single W-for-Co substitution 1.9 Å under the mixed Co–Si termination of CoSi2(110)
functional: RPBE on rescaled rev-vdW-DF2 geometries
remark: the same calculation in rev-vdW-DF2 missed its lab check on pure metals; reference state: metastable, as the impurity lies lower away from the site
E_segr from a like site at 3.8 Å depth to this site (negative if exothermic): -0.03 eV

GaSb [F-43m], aluminum on a gallium site at an antiphase domain boundary lying on (110), charge 0
functional: HSE06 on r2SCAN geometries (VASP)
remark: not checked against measurements
E_seg at the site nearest the fault plane, negative for binding: 0.135 eV
minimum segregation energy among sites near the fault, negative if attractive: 0.003 eV

Sn substituting for one Si atom in the outermost atomic layer of Si-terminated IrSi(011), axes b < a < c
functional: r2SCAN+rVV10 on rescaled rev-vdW-DF2 geometries
remark: the same calculation in rev-vdW-DF2 missed its lab check on pure metals; reference state: a whole plane shifted sideways, so it may depend on the slab's size
E_segr from a like site at 4.5 Å depth to this site (negative if exothermic): -1.30 eV

ZnO [P6_3mc], oxygen vacancy at the (10-10) IDB* inversion domain boundary, charge 0
functional: r2SCAN
remark: not checked against measurements
E_seg at the site nearest the fault plane, negative for binding: -0.061 eV
minimum segregation energy among sites near the fault, negative if attractive: -0.091 eV